Simulation summary

Task: estimate the PET-MAD-S 1.6 (machine-learned potential) result for hexagonal Ta₃ZrC₄ (P6̄m2).
Answer: stiffness matrix element C44 127.2 GPa, VRH Poisson's ratio 0.258, longitudinal sound speed in the polycrystalline material 5.860 km s⁻¹, polycrystalline transverse sound velocity 3.346 km s⁻¹ and Θ_D (elastic) 489.4 K

Task: estimate the rVV10 result for Sn2P2Te5 (P-3m1).
Answer: stiffness matrix element C44 37.72 GPa and VRH Poisson's ratio 0.250

Q: What does MACE-MPA-0 (machine-learned potential) give for tetragonal LuTiSn (P4/nmm)?
A: The stiffness matrix element C44 is 28.39 GPa, the VRH Poisson's ratio is 0.285, the longitudinal sound speed in the polycrystalline material is 3.869 km s⁻¹, the polycrystalline transverse sound velocity is 2.122 km s⁻¹ and the Θ_D (elastic) is 248.8 K.

Q: What does PET-OMat-S (machine-learned potential) give for hexagonal NbIrLi (P6̄2m)?
A: The stiffness matrix element C44 is 32.46 GPa, the VRH Poisson's ratio is 0.375, the longitudinal sound speed in the polycrystalline material is 4.572 km s⁻¹, the polycrystalline transverse sound velocity is 2.043 km s⁻¹ and the Θ_D (elastic) is 278.0 K.

Task: estimate the PET-OMat-S (machine-learned potential) result for MoRh3Zn2 (P4/mmm).
Answer: stiffness matrix element C44 122.8 GPa, VRH Poisson's ratio 0.307, longitudinal sound speed in the polycrystalline material 5.421 km s⁻¹, polycrystalline transverse sound velocity 2.862 km s⁻¹ and Θ_D (elastic) 394.1 K

Q: What does LDA give for TiRhAs (F-43m)?
A: The stiffness matrix element C44 is 77.60 GPa, the VRH Poisson's ratio is 0.351, the longitudinal sound speed in the polycrystalline material is 5.851 km s⁻¹, the polycrystalline transverse sound velocity is 2.804 km s⁻¹ and the Θ_D (elastic) is 371.3 K.

Task: estimate the GFN1-xTB (tight binding) result for InGa4As5 (I-4m2).
Answer: stiffness matrix element C44 29.75 GPa, VRH Poisson's ratio 0.311, empirically estimated Vickers hardness 3.853 GPa, longitudinal sound speed in the polycrystalline material 4.207 km s⁻¹, polycrystalline transverse sound velocity 2.202 km s⁻¹ and Θ_D (elastic) 253.4 K

Task: estimate the PET-OMat-S (machine-learned potential) result for tetragonal ZrTa₇ (P4/mmm).
Answer: stiffness matrix element C44 32.04 GPa, VRH Poisson's ratio 0.419, longitudinal sound speed in the polycrystalline material 3.635 km s⁻¹, polycrystalline transverse sound velocity 1.358 km s⁻¹ and Θ_D (elastic) 172.7 K

Task: estimate the LDA result for AgCuTlInTe4 (I-4).
Answer: stiffness matrix element C44 23.62 GPa, VRH Poisson's ratio 0.349, longitudinal sound speed in the polycrystalline material 3.280 km s⁻¹, polycrystalline transverse sound velocity 1.579 km s⁻¹ and Θ_D (elastic) 167.6 K

Q: What does PET-OMat-S (machine-learned potential) give for tetragonal ZrTiRu (I4mm)?
A: The stiffness matrix element C44 is 56.26 GPa, the VRH Poisson's ratio is 0.317, the longitudinal sound speed in the polycrystalline material is 5.428 km s⁻¹, the polycrystalline transverse sound velocity is 2.812 km s⁻¹ and the Θ_D (elastic) is 362.6 K.

Q: What does PET-OMat-S (machine-learned potential) give for hexagonal SrNiCuSi (P6₃mc)?
A: The stiffness matrix element C44 is 14.98 GPa, the VRH Poisson's ratio is 0.308, the longitudinal sound speed in the polycrystalline material is 4.650 km s⁻¹, the polycrystalline transverse sound velocity is 2.451 km s⁻¹ and the Θ_D (elastic) is 304.9 K.

Q: What does HSE06 give for hexagonal La₂O (P6₃mc)?
A: The stiffness matrix element C44 is 6.08 GPa, the VRH Poisson's ratio is 0.365, the longitudinal sound speed in the polycrystalline material is 3.418 km s⁻¹, the polycrystalline transverse sound velocity is 1.578 km s⁻¹ and the Θ_D (elastic) is 178.8 K.

Q: What does SevenNet-l3i5 (machine-learned potential) give for tetragonal Ag₂ZnZrTe₄ (I4̄)?
A: The stiffness matrix element C44 is 11.90 GPa, the VRH Poisson's ratio is 0.400, the longitudinal sound speed in the polycrystalline material is 2.961 km s⁻¹, the polycrystalline transverse sound velocity is 1.212 km s⁻¹ and the Θ_D (elastic) is 126.5 K.

Task: estimate the MACE-MPA-0 (machine-learned potential) result for tetragonal PbGaAlTe₄ (P4/nbm).
Answer: stiffness matrix element C44 14.85 GPa, VRH Poisson's ratio 0.310, longitudinal sound speed in the polycrystalline material 2.655 km s⁻¹, polycrystalline transverse sound velocity 1.393 km s⁻¹ and Θ_D (elastic) 144.0 K

Q: What does PBEsol give for trigonal Mg₃Mn₂HgTe₆ (P3m1) (remark: not the ground state)?
A: The stiffness matrix element C44 is 9.43 GPa, the highest spin moment of any atom is 4.401 Bohr magnetons, the VRH Poisson's ratio is 0.371, the longitudinal sound speed in the polycrystalline material is 3.338 km s⁻¹, the polycrystalline transverse sound velocity is 1.513 km s⁻¹ and the Θ_D (elastic) is 159.1 K.

Task: estimate the MACE-MPA-0 (machine-learned potential) result for CuSbAs2 (I-42d).
Answer: stiffness matrix element C44 22.16 GPa, VRH Poisson's ratio 0.375, longitudinal sound speed in the polycrystalline material 3.901 km s⁻¹, polycrystalline transverse sound velocity 1.746 km s⁻¹ and Θ_D (elastic) 201.1 K